BeB2N2 (P3m1) was studied in r2SCAN meta-GGA, where its bulk modulus B equals 284 GPa.

ZnTiN2 (Cm) was studied in r²SCANh, where its theoretical direct band gap equals 2.36 eV and its theoretical density equals 5.55 g/cm³.